* AlIn$_{2}$PAs$_{2}$ (I$\bar{4}$m2, No. 119): BEEF-vdW theoretical largest eigenvalue gap in the neighborhood of the Fermi level 0.695 eV, theoretical energy separation between the highest filled and lowest empty states 0.695 eV
* HfZnMgO$_{4}$ (Imma, No. 74), neutral Mg-on-Hf antisite defect (Mg$_{Hf}$), supercell of 28 atoms: DD-PBE0 theoretical energy separation between the highest filled and lowest empty states 0.000 eV, total spin moment per cell 2 μB, maximum atom-resolved spin moment 0.512 μB
* CrW$_{2}$V$_{5}$ (I4/mmm, No. 139), Ni incorporated on the Cr sublattice (Ni$_{Cr}$), substituted fraction x = 1/4: DFT-PBEsol substitution energy E$_{sub}$ -0.3 eV
* Ba2Ag2NiO2Se2 (I4/mmm), As substituting for Se, 1 in 8: DFT-HSE06 electronic DOS in a window of about ±0.4 eV centered on the Fermi energy 0.121 states/eV per atom, total spin moment per cell 8.054 μB, maximum atom-resolved spin moment 1.739 μB